Simulation summary

three-reactant thermal ALD of molybdenum on the Mo(110) facet, with a Mo(C6H6)(CO)3 dose, then a NH3 dose, then a H2 dose (doses: 10 Pa for 2 s then 100 Pa for 10 s then 100 Pa for 10 s, with 5 s purges) was studied in a mean-field microkinetic model on optB88-vdW//rev-vdW-DF2 (worse than guessing on published processes) (remark: this model missed its lab check; the model has no sink for the precursor's carbon, so any that stays limits growth; self-limited growth, with solid MoC favoured; the precursor alone deposits more if its residues can form a compound), where its net Mo GPC at 400 °C equals 20 atoms/nm².